Si(100)-p(2×2) (clean, buckled dimers), B atom (bonded to 3 C, and to Si of the surface) of intact adsorbed BMe3, coverage 0.85 per nm² / r2SCAN+rVV10 (remark: at best metastable, as a reacted form is lower) / shortest bond length B-C: 1.61 Å / longest bond length B-C: 1.63 Å / bond length B-Si (to the surface): 2.15 Å / height above the adsorbate-free surface's top heavy atom: 1.8 Å
clean Ir(111), B atom (in C2H6B; bonded to 2 C, and to 3 Ir of the surface) of reacted BMe3 (split into C2H6B (on Ir) and CH3 (on Ir)), coverage 0.98 per nm² / r2SCAN+rVV10 (remark: other products may be lower) / shortest bond length B-C: 1.60 Å / longest bond length B-C: 1.63 Å / shortest bond length B-Ir (to the surface): 2.17 Å / longest bond length B-Ir (to the surface): 2.53 Å / height above the adsorbate-free surface's top heavy atom: 1.8 Å